* Au2Al, (110) film, about 9 Å thick: PBEsol (remark: doubtful) density of states within about 0.2 eV of the Fermi level 0.253 states/eV per atom
* tetragonal Rb<sub>2</sub>PdAgF<sub>6</sub>(100) surface (space group I4/mmm), slab thickness = 9.2 Å: PBEsol density of states within about 0.2 eV of the Fermi level 0.319 states/eV per atom
* hexagonal close-packed yttrium(10-10) surface, slab thickness = 9.3 Å: LDA density of states within about 0.2 eV of the Fermi level 1.925 states/eV per atom
* orthorhombic VNbSe<sub>4</sub> (space group Cmmm): LDA density of states within about 0.2 eV of the Fermi level 0.750 states/eV per atom, largest spin moment on one atom 0.029 μB
* trigonal MnCo<sub>2</sub> (space group P-3m1): r2SCAN density of states within about 0.2 eV of the Fermi level 1.485 states/eV per atom, mean Fermi velocity 2.977 10⁵ m/s
* monoclinic Ti<sub>5</sub>C<sub>2</sub>N<sub>3</sub>(100) surface (space group C2/m), slab thickness = 8.7 Å: PBE density of states within about 0.2 eV of the Fermi level 0.512 states/eV per atom
* MnP-type nickel monosilicide(100) surface, slab thickness = 7.7 Å: PBEsol density of states within about 0.2 eV of the Fermi level 0.551 states/eV per atom
* rock-salt ZrN (space group Fm-3m), (110) surface, 11.2 Å film: PBEsol density of states within about 0.2 eV of the Fermi level 0.405 states/eV per atom
* W (tungsten), (111) slab, slab thickness = 4.6 Å: PBE (remark: doubtful) density of states within about 0.2 eV of the Fermi level 0.624 states/eV per atom
* rhombohedral Ti<sub>3</sub>Nb<sub>3</sub>Bi<sub>2</sub>(10-10) surface (space group R32), slab thickness = 8.7 Å: PBEsol density of states within about 0.2 eV of the Fermi level 1.087 states/eV per atom
* RuRhAl2 (space group P4/mmm), (110) surface, 6.3 Å film: PBEsol density of states within about 0.2 eV of the Fermi level 0.792 states/eV per atom
* WVS4 (space group C2/m), sheet, 1 layer: PBE+D3(BJ) density of states within about 0.2 eV of the Fermi level 0.526 states/eV per atom
* orthorhombic CoNiGe<sub>2</sub>(010) surface (space group Pmn2<sub>1</sub>), slab thickness = 16.0 Å: RPBE density of states within about 0.2 eV of the Fermi level 0.684 states/eV per atom
* HfTiSi2 (space group P21/m): LDA density of states within about 0.2 eV of the Fermi level 0.287 states/eV per atom
* monoclinic MoReS<sub>4</sub> (space group Cm), 2D sheet, layer count 2: optB88-vdW density of states within about 0.2 eV of the Fermi level 0.521 states/eV per atom
* orthorhombic IrCo<sub>2</sub>Ag(110) surface (space group Pmmm), slab thickness = 8.5 Å: PBE density of states within about 0.2 eV of the Fermi level 1.254 states/eV per atom, spin polarisation near the Fermi level -41.00 %, largest spin moment on one atom 1.738 μB
* D019 Ti<sub>3</sub>In (space group P6<sub>3</sub>/mmc): PBEsol (remark: doubtful) density of states within about 0.2 eV of the Fermi level 0.851 states/eV per atom
* L10 FePt (space group P4/mmm), (101) surface, 13.1 Å film: PBEsol density of states within about 0.2 eV of the Fermi level 0.821 states/eV per atom, spin polarisation near the Fermi level -48.69 %, largest spin moment on one atom 2.982 μB
* fluorite-type cobalt disilicide(111) surface (space group Fm-3m), slab thickness = 18.4 Å: PBEsol density of states within about 0.2 eV of the Fermi level 0.487 states/eV per atom
* SrGaAl, film, in (11-20) orientation,, thickness of about 11 Å, with substitution of the outermost Al by Cd: AM05 density of states within about 0.2 eV of the Fermi level 0.708 states/eV per atom
* trigonal Nb<sub>2</sub>CN(11-20) surface (space group P3m1), slab thickness = 4.9 Å: PBEsol density of states within about 0.2 eV of the Fermi level 0.361 states/eV per atom
* monoclinic Co<sub>3</sub>NiSi<sub>2</sub>(010) surface (space group P2<sub>1</sub>/m), slab thickness = 5.5 Å: LDA density of states within about 0.2 eV of the Fermi level 1.242 states/eV per atom
* CuAuSn, film, in (001) orientation,, thickness of about 13 Å, with substitution of the outermost Sn by Pb: PBEsol density of states within about 0.2 eV of the Fermi level 0.422 states/eV per atom
* TiSi (titanium monosilicide), film, in (010) orientation,, thickness of about 8 Å, with substitution of the outermost Ti by Zr: PBEsol density of states within about 0.2 eV of the Fermi level 0.694 states/eV per atom
* hexagonal Cs (cesium) (space group P6<sub>3</sub>/mmc), (0001) slab, slab thickness = 4.4 Å: PBE density of states within about 0.2 eV of the Fermi level 1.106 states/eV per atom
* ScTaGaAl, film, in (110) orientation,, roughly 7 angstroms thick, using the ordered phase's crystallographic axes, outermost aluminum atoms replaced by indium: PBEsol density of states within about 0.2 eV of the Fermi level 0.893 states/eV per atom
* trigonal ordered W<sub>0.5</sub>Mo<sub>0.5</sub>Si(10-10) surface (space group P-3m1), slab thickness = 10.7 Å: PW91 density of states within about 0.2 eV of the Fermi level 0.575 states/eV per atom
* TiHfCN (space group P4/mmm): LDA density of states within about 0.2 eV of the Fermi level 0.311 states/eV per atom, mean Fermi velocity 6.419 10⁵ m/s
* orthorhombic HfTaNbC<sub>3</sub>(010) surface (space group Imm2), slab thickness = 6.7 Å: PBEsol density of states within about 0.2 eV of the Fermi level 0.223 states/eV per atom
* orthorhombic Mn<sub>2</sub>CuAl(110) surface (space group Pmmm), slab thickness = 8.6 Å: WC density of states within about 0.2 eV of the Fermi level 0.767 states/eV per atom, spin polarisation near the Fermi level -36.96 %, largest spin moment on one atom 3.126 μB
* Ru2NiCu (space group R-3m), (11-20) surface, 6.5 Å film: PBE density of states within about 0.2 eV of the Fermi level 1.416 states/eV per atom
* orthorhombic iron ditelluride(010) surface, slab thickness = 9.2 Å: PBEsol (remark: doubtful) density of states within about 0.2 eV of the Fermi level 0.895 states/eV per atom